GaInTe₅ in I-4, no. 82
functional: PBEsol
remark: doubtful
static dielectric constant: 25.8

ordered Sr₀.₂₅Ca₀.₇₅Mg₂ in P3m1, no. 156
functional: vdW-DF
density of states within about 0.4 eV of the Fermi level: 0.693 states/eV per atom

YSc5N6 in C2/m
functional: PBE
lowest optical phonon at the zone centre (negative if imaginary): 160.3 cm⁻¹

GaSb (gallium antimonide)
functional: PBEsol
highest zone-centre vibration of the computed cell: 219.9 cm⁻¹

ordered Sn₀.₇₅Si₀.₂₅O₂ in C2, no. 5
functional: PBEsol
mean electron effective mass: 0.51 m_e

OS₃Zn₄ in Pm-3m, no. 221
functional: PBEsol
remark: doubtful: the cell and its end members may not have kept one structure
energy of mixing from ZnO and ZnS in the Fm-3m structure: 148.4 meV/atom

ZnPS3 in C2/m, sheet, 1 layer
functional: PBEsol+D3
electron affinity: 3.74 eV

ordered MgS₀.₈Te₀.₂ in I-4m2, no. 119
functional: LDA
remark: doubtful: it includes the strain energy of another functional's geometry
formation energy: -1.36 eV/atom

CGe₂Si₂Sn in P1, no. 1
functional: RPBE
density of states within about 0.4 eV of the Fermi level: 0.159 states/eV per atom

L10 GaTi in P4/mmm, no. 123
functional: PBE
density of states within about 0.2 eV of the Fermi level: 0.698 states/eV per atom
mean Fermi velocity: 4.250 10⁵ m/s

ordered NiGe₀.₂₅Si₀.₇₅ in R3, no. 146, Ag at the Ni position (next to 1 Ge, 6 Ni and 6 Si), 1 out of 16
functional: PBE
substitution energy: 2.34 eV

NbO (niobium monoxide) in Pm-3m, no. 221, Sb at the Nb position, 1 out of 12
functional: r²SCAN
lattice constant a: 4.250 Å
mean distance from the doped site to its 4 nearest neighbours: 2.262 Å
change in volume per atom: 2.357 %